Computed values

r2SCAN on rescaled PBEsol geometries run on hexagonal cobalt metal in P6_3/mmc, free-standing (0001) slab, 3.96 nm thick,, 20 atomic layers, 300 K, current along [1-100] (remark: not checked against measurements) finished: width-normalised ballistic conductance for a chemical potential shift of -0.2 eV = 49.4 G₀/nm, width-normalised ballistic conductance for a chemical potential shift of -0.1 eV = 50.3 G₀/nm, width-normalised ballistic conductance for a chemical potential shift of +0.1 eV = 53.1 G₀/nm, width-normalised ballistic conductance for a chemical potential shift of +0.2 eV = 55.3 G₀/nm
PBEsol on rescaled r2SCAN geometries run on TiSi2 in Cmcm, free-standing 1.78 nm thick (001) film, 10 atomic layers, 300 K, current along [100] (remark: not checked against measurements) finished: width-normalised ballistic conductance for a chemical potential shift of -0.2 eV = 8.16 G₀/nm, width-normalised ballistic conductance for a chemical potential shift of -0.1 eV = 7.49 G₀/nm, width-normalised ballistic conductance for a chemical potential shift of +0.1 eV = 5.64 G₀/nm, width-normalised ballistic conductance for a chemical potential shift of +0.2 eV = 7.25 G₀/nm
PBEsol on rescaled r2SCAN geometries run on tetragonal Al3Ru2 in I4/mmm, free-standing (101) slab, 1.86 nm thick,, 31 atomic layers, both faces Al-terminated and cut 0.58 Å above the next Al layer, 300 K, current along [010] (remark: not checked against measurements) finished: width-normalised ballistic conductance for a chemical potential shift of -0.2 eV = 12.0 G₀/nm, width-normalised ballistic conductance for a chemical potential shift of -0.1 eV = 14.6 G₀/nm, width-normalised ballistic conductance for a chemical potential shift of +0.1 eV = 11.2 G₀/nm, width-normalised ballistic conductance for a chemical potential shift of +0.2 eV = 9.75 G₀/nm
PBEsol on rescaled r2SCAN geometries run on OsAl in Pm-3m, free-standing 3.15 nm thick (100) film, 21 atomic layers, both faces Al-terminated, 300 K, current along [011] (remark: not checked against measurements) finished: ballistic conductance normalised to width = 47.6 G₀/nm, G_ballistic/A = 1.17 ×10¹⁵ S/m², ballistic conductance per unit area relative to bulk = 0.856, σ/σ_bulk (same constant τ) = 0.817